Calculated properties

the study of adsorption in HSE06 (starting from r²SCAN's structures) gives the (102) surface of Zn3CoSe4 [I-42m] (slab: large) a ΔE_ads(CO) at the HSE06 level of -0.70 eV.